B2NP in P-4m2, P = 2 GPa / DFT-LDA / V/N 8.4 A^3/atom
L12 CrNi3 in Pm-3m / SCAN / magnetization M 0.56 Bohr magnetons per atom
full-Heusler MnRh2Sb in Fm-3m / SevenNet-l3i5 (machine-learned potential) (remark: without LO-TO splitting) / highest optical phonon frequency at Γ 193 cm^-1
In3MgBa in I-4m2 / hybrid DFT (HSE06) / lowest zone-center optical phonon frequency (negative if imaginary) 48.59 cm^-1
SrBaS2O6 in R-3 / HISS / theoretical lowest direct bandgap 6.979 eV / hole eff. mass (directional harmonic avg.) 3.497 m0 / G_Hill 15.39 GPa / polycrystalline Young's modulus (Hill) 41.85 GPa / c11 82.15 GPa / c12 39.46 GPa
SrBaAsI in R3m, (11-20) biaxial strain, ε = -1.6% / vdW-DF2 / theoretical electronic band gap 1.33 eV
Cd2Ge in Fm-3m / MS0 / enthalpy of formation 0.09 eV/atom
ThSiSe in I4/mmm / r2SCAN-L / electronic density of states near the Fermi level (within about 0.2 eV) 0.130 states/eV per atom
Ag3AuTi2 in P4mm / hybrid DFT (HSE06) / magnetization M 0.29 Bohr magnetons per atom
YAlO2S in P4mm / DFT (r2SCAN) / V/N 14.6 A^3/atom
Ta5Co in C2/m / r2SCAN+rVV10 / V/N 16.5 A^3/atom
NaCl-type ZnSe / HSE03 / theoretical electronic band gap 0.00 eV [measured: ZnSe (cubic, F-43m): band gap = 2.6 eV]